DFT results

According to r²SCAN, oxygen vacancy near the interface of (0001)-oriented GaN with Al₂O₃ (4.8 Å into the amorphous Al2O3 from interface 1, the Ga face, (0001), of GaN against Al2O3) (remark: one site in one model; a lower state of another sort isn't counted; a lower structure may be missing; the same calculation in HSE06 missed its lab check) has an ε(+2/0) − E_VBM, GaN of 1.48 eV. At the ωB97M-V//ωB97X-D3(BJ) level, the gas-phase complex formed between PtF₆ and (CH₃)₂NNH₂ before protolysis releases HF and leaves Pt(CH₃N(CH₃)NH)F₅ (triplet) (remark: not checked against measurements; strong spin-orbit coupling is left out) shows an enthalpy change from the free reactants at 298 K of -373.5 kJ mol⁻¹. According to B3LYP-D4/C-PCM, the third transition state in the aqueous oxidation of the Si-Si bond of Si(OH)3-SiH2OH (a cluster model of silicon) by H2O2 (3 further explicit waters, etchant at 1 mol/L, multistep oxidation; at this point: Si-O forms, Si-Si breaks, O-O breaks and 2 H transfers) has a silicon–silicon separation along the bond to the leaving group of 2.454 Å and a magnitude of the imaginary vibrational frequency of 473 1/cm. At the HSE level, an O atom (bonded to 2 Si at 1.64 to 1.66 Å with an angle of 161°; 2.6 Å from the defect's centre; 2.9 Å into the amorphous SiO2 from the interface) at an O vacancy (charge 0; 2.2 Å into the amorphous SiO2 from the interface) in a stack of SiO₂/Si₀.₇₅Ge₀.₂₅(001) system with the in-plane lattice parameter fixed to that of Si (remark: one small model of the interface; the alloy is an ordered stand-in) shows an O IAO charge (ground state) of -0.91 e.